{"compound": "monoclinic Fr2VSeS2", "space_group": "C2/m, no. 12", "method": "r2SCAN+rVV10", "me* [m0]": 6.00}
{"compound": "monoclinic Na5OsO6", "space_group": "C2/m, no. 12", "system": "189Os Mössbauer spectrum", "method": "r2SCAN", "osmium isomer shift δIS (rel. to Ir-189 source) [mm/s]": -1.83}